DFT results

Q: What does crystal optics for second-harmonic generation (r²SCAN+rVV10's bands, shifted to HSE06's gap) give for chalcopyrite LiGaTe2 (I-42d) (wavelength: 1550)?
A: The birefringence at 1550 nm is 0.099 and the shortest phase-matched harmonic is 774 nm.

Q: What does crystal optics for second-harmonic generation (r²SCAN's bands, shifted to HSE06's gap) give for c-sodium thioantimonate (wavelength: 1550)?
A: The birefringence at 1550 nm is 0.000.